DFT results

According to LDA, the Ca-Pd-Sn compound Ca$_{2}$Pd$_{6}$Sn (P$\bar{3}$m1) (remark: doubtful: it includes the strain energy of another functional's geometry) has a formation energy of -0.6 eV per atom.